When the gas-phase reaction cyclo[CH(CH2CH3)CH2CH2CH2CH2CH2] → cyclo[CH2CH2CH2CH2CH2CH] + C2H5 is calculated with a collision-limit estimate on ωB97M(2)//PBE0-D3(BJ) with Lindemann falloff (remark: not checked against measurements), the log10 of the upper limit to the rate constant in s⁻¹ at 300 °C in 100 Pa of N2 is -13.2. When the gas-phase reaction MoO2I → MoOI + O is calculated with a collision-limit estimate on r2SCAN-D4//PBE0-D3(BJ) with Lindemann falloff (remark: not checked against measurements), the log10 of the upper limit to the rate constant in s⁻¹ at 300 °C in 100 Pa of N2 is -43.0. When the gas-phase reaction SiF2(CH3)2 → SiF2(CH2)(CH3) + H is calculated with a collision-limit estimate on PBE0-D3(BJ) with Lindemann falloff (remark: not checked against measurements), the log10 of the upper limit to the rate constant in s⁻¹ at 300 °C in 100 Pa of N2 is -20.5. We ran a collision-limit estimate on PBE0-D3(BJ) with Lindemann falloff on the gas-phase reaction CH2CHNCH2 → CH2CNCH2 + H (remark: not checked against measurements) and found that its log10 of the upper limit to the rate constant in s⁻¹ at 300 °C in 100 Pa of N2 is -17.0. When the gas-phase reaction Al(CH3CH(CH2)CH3)2(N(CH3)2) → Al(CH3CH(CH2)CH3)2 + N(CH3)2 is calculated with a collision-limit estimate on ωB97M-V//PBE0-D3(BJ) with Lindemann falloff (remark: not checked against measurements), the log10 of the upper limit to the rate constant in s⁻¹ at 300 °C in 100 Pa of N2 is -17.1. When the gas-phase reaction Al(N(CH3)2)2(CH3O) → Al(N(CH3)2)(CH3N)(CH3O) + CH3 is calculated with a collision-limit estimate on ωB97M(2)//PBE0-D3(BJ) with Lindemann falloff (remark: not checked against measurements), the log10 of the upper limit to the rate constant in s⁻¹ at 300 °C in 100 Pa of N2 is -14.0. When the gas-phase reaction SiO → O + Si is calculated with a collision-limit estimate on r2SCAN-D4//PBE0-D3(BJ) with Lindemann falloff (remark: not checked against measurements), the log10 of the upper limit to the rate constant in s⁻¹ at 300 °C in 100 Pa of N2 is -63.7. We ran a collision-limit estimate on r2SCAN-D4//PBE0-D3(BJ) with Lindemann falloff on the gas-phase reaction Ru(PhEt)(chd) → Ru(chd) + PhEt (PhEt: ethylbenzene, chd: 1,3-cyclohexadiene) (remark: not checked against measurements) and found that its log10 of the upper limit to the rate constant in s⁻¹ at 300 °C in 100 Pa of N2 is -8.2. We ran a collision-limit estimate on ωB97M-V//PBE0-D3(BJ) with Lindemann falloff on the gas-phase reaction Rh(cod)Cp → Rh(cyclo[CH2CH2CHCHCH2CHCHCH])Cp + H (cod: 1,5-cyclooctadiene) (remark: not checked against measurements) and found that its log10 of the upper limit to the rate constant in s⁻¹ at 300 °C in 100 Pa of N2 is -16.8. We ran a collision-limit estimate on PBE0-D3(BJ) with Lindemann falloff on the gas-phase reaction cyclo[C(CH(CH3)2)CH2CH2C(CH3)CHCH] → cyclo[C(CH3)CH2CH2C(CHCH3)CHCH] + CH3 (remark: not checked against measurements) and found that its log10 of the upper limit to the rate constant in s⁻¹ at 300 °C in 100 Pa of N2 is -4.7. When the gas-phase reaction CH3CHCHCCH → CH3CHCCCH + H is calculated with a collision-limit estimate on CCSD(T)//PBE0-D3(BJ) with Lindemann falloff (remark: not checked against measurements), the log10 of the upper limit to the rate constant in s⁻¹ at 300 °C in 100 Pa of N2 is -21.7. We ran a collision-limit estimate on r2SCAN-D4//PBE0-D3(BJ) with Lindemann falloff on the gas-phase reaction W(C6H6)2 → W(cyclo[CCHCHCHCHCH])(C6H6) + H (remark: not checked against measurements) and found that its log10 of the upper limit to the rate constant in s⁻¹ at 300 °C in 100 Pa of N2 is -17.3. When the gas-phase reaction AlBr2Cl → AlBr2 + Cl is calculated with a collision-limit estimate on r2SCAN-D4//PBE0-D3(BJ) with Lindemann falloff (remark: not checked against measurements), the log10 of the upper limit to the rate constant in s⁻¹ at 300 °C in 100 Pa of N2 is -28.4. When the gas-phase reaction AlH2(iPr-amd) → AlH2 + iPr-amd (iPr-amd: N,N'-diisopropylacetamidinate) is calculated with a collision-limit estimate on r2SCAN-D4//PBE0-D3(BJ) with Lindemann falloff (remark: not checked against measurements), the log10 of the upper limit to the rate constant in s⁻¹ at 300 °C in 100 Pa of N2 is -24.8. When the gas-phase reaction MoOCl → MoCl + O is calculated with a collision-limit estimate on ωB97M-V//PBE0-D3(BJ) with Lindemann falloff (remark: not checked against measurements), the log10 of the upper limit to the rate constant in s⁻¹ at 300 °C in 100 Pa of N2 is -43.4. When the gas-phase reaction Al(CH3)Br2 → AlBr2 + CH3 is calculated with a collision-limit estimate on CCSD(T)//PBE0-D3(BJ) with Lindemann falloff (remark: not checked against measurements), the log10 of the upper limit to the rate constant in s⁻¹ at 300 °C in 100 Pa of N2 is -13.5. We ran a collision-limit estimate on ωB97M-V//PBE0-D3(BJ) with Lindemann falloff on the gas-phase reaction Nb((CH3)3CN)(N(CH3)2)3 → Nb(N(CH3)2)3 + (CH3)3CN (remark: not checked against measurements; unsure, as CCSD(T) disagrees; a species has a lower, rearranged form) and found that its log10 of the upper limit to the rate constant in s⁻¹ at 300 °C in 100 Pa of N2 is -28.4. We ran a collision-limit estimate on r2SCAN-D4//PBE0-D3(BJ) with Lindemann falloff on the gas-phase reaction Pt(CH3)3Cp → Pt(CH3)2Cp + CH3 (remark: not checked against measurements) and found that its log10 of the upper limit to the rate constant in s⁻¹ at 300 °C in 100 Pa of N2 is 0.2. We ran a collision-limit estimate on r2SCAN-D4//PBE0-D3(BJ) with Lindemann falloff on the gas-phase reaction SiCl3CH3 → CH3 + SiCl3 (remark: not checked against measurements) and found that its log10 of the upper limit to the rate constant in s⁻¹ at 300 °C in 100 Pa of N2 is -14.3. When the gas-phase reaction MoOI2 → MoI2 + O is calculated with a collision-limit estimate on ωB97M-V//PBE0-D3(BJ) with Lindemann falloff (remark: not checked against measurements), the log10 of the upper limit to the rate constant in s⁻¹ at 300 °C in 100 Pa of N2 is -42.3. We ran a collision-limit estimate on CCSD(T)//PBE0-D3(BJ) with Lindemann falloff on the gas-phase reaction CH2CHCHCHCCH → CH2CCHCHCCH + H (remark: not checked against measurements) and found that its log10 of the upper limit to the rate constant in s⁻¹ at 300 °C in 100 Pa of N2 is -20.0. When the gas-phase reaction ZnF2 → ZnF + F is calculated with a collision-limit estimate on PBE0-D3(BJ) with Lindemann falloff (remark: not checked against measurements), the log10 of the upper limit to the rate constant in s⁻¹ at 300 °C in 100 Pa of N2 is -32.4. When the gas-phase reaction Al(CH3CH(CH2)CH3)Br2 → AlBr2 + CH3CH(CH2)CH3 is calculated with a collision-limit estimate on ωB97M-V//PBE0-D3(BJ) with Lindemann falloff (remark: not checked against measurements), the log10 of the upper limit to the rate constant in s⁻¹ at 300 °C in 100 Pa of N2 is -10.9. We ran a collision-limit estimate on PBE0-D3(BJ) with Lindemann falloff on the gas-phase reaction Al(CH3CH(CH2)CH3)2Cp → Al(CH3CH(CH2)CH3)(CH3CHCH2)Cp + CH3 (remark: not checked against measurements) and found that its log10 of the upper limit to the rate constant in s⁻¹ at 300 °C in 100 Pa of N2 is -10.0.